At the r2SCAN level, VCrB<sub>2</sub> (space group #6) shows a mass density of 6.019 g/cm^3 and a mean nearest-neighbour (NN) spacing of 1.981 Å. At the MACE-MPA-0 (machine-learned potential) level, ZrPd<sub>2</sub>CoSi<sub>4</sub> (space group #6) (remark: doubtful: it relaxed to a cell whose proportions differ from the given one's by over 8%) shows a compression modulus of 129 GPa. According to r²SCAN+rVV10, SnGe6Se3Te4 (space group R3m) (+1.5% biaxial strain in the (0001) plane, other dimensions held) has a mean nearest-neighbour (NN) spacing of 2.796 Å, a minimum first-shell coordination distance d<sub>min</sub> of Se of 2.703 Å and a distance from selenium to the furthest atom in its first coordination sphere of 3.151 Å. At the rVV10 level, NiTeBr (space group #160) (in the RhTeBr lattice) shows a mean nearest-neighbour (NN) spacing of 2.633 Å and an average of the 6 shortest interatomic distances from the Ni site of 2.635 Å. According to MACE-MPA-0 (machine-learned potential), Cu<sub>2</sub>PtNiAl<sub>4</sub> (space group #47) (remark: doubtful: it relaxed to a cell whose proportions differ from the given one's by over 8%) has an energy per atom referenced to the P4/mmm atomic arrangement of 14.29 meV atom⁻¹. According to TM, HfZr<sub>2</sub>N (space group #71) (ε<sub>biax</sub> = -0.75% in the (001) plane) has an average DOS within approximately ±0.2 eV of the Fermi level of 0.546 states/eV per atom and a mean Fermi velocity ⟨v<sub>F</sub>⟩ of 3.740 10⁵ m/s. At the LDA level, TaNiAgAl (space group #216) shows an enthalpy of formation of -0.01 eV/atom. According to r2SCAN, Ba<sub>2</sub>VO<sub>4</sub> (space group #139) has a G<sub>VRH</sub> of 50.56 GPa, a VRH Young's modulus of 129.4 GPa, an elastic constant C<sub>11</sub> of 182.4 GPa, an elastic constant C<sub>12</sub> of 54.86 GPa, an elastic constant C<sub>13</sub> of 60.22 GPa and an elastic constant C<sub>33</sub> of 166.6 GPa.